Calculated properties

m-HfO2, S at the O position, lowest-energy configuration for each charge state by HSE (remark: not checked against measurements) → relaxation volume at charge -1, Fermi level at the top of the valence band 7.0 Å³, trace of the relaxation volume tensor for q = -1, E_F at the CBM 6.9 Å³
3C-SiC (F-43m), Al on Si's site, in its lowest form at each charge by DD-r2SCAN (remark: not checked against measurements) → relaxation volume at charge -1, Fermi level at the top of the valence band 3.8 Å³, trace of the relaxation volume tensor for q = -1, E_F at the CBM 4.1 Å³, formation energy shift per percent of tensile biaxial (001) strain, q = -1, at E_F = E_V -75 meV/%, linear coefficient of E_f(ε) for uniaxial stress in the [110] direction, ε > 0 in tension, charge state -1, ε_F at the VBM -40 meV/%
diamond cubic Si (Fd-3m), interstitial Y, in its lowest form at each charge by HSE (remark: the spin is unsure) → relaxation volume at charge +1, Fermi level at the top of the valence band 22.9 Å³, trace of the relaxation volume tensor for q = +1, E_F at the CBM 20.0 Å³, formation energy shift per percent of tensile biaxial (001) strain, q = +1, at E_F = E_V -176 meV/%, strain derivative of the defect formation energy for uniaxial stress along [110] (tensile strain positive), charge state +1, E_F at the VBM, minimum over defect orientations -91 meV/%, max ∂E_form/∂ε for [110] uniaxial stress, tension positive, maximum taken over orientations, charge state q = +1, ε_F = VBM -74 meV/%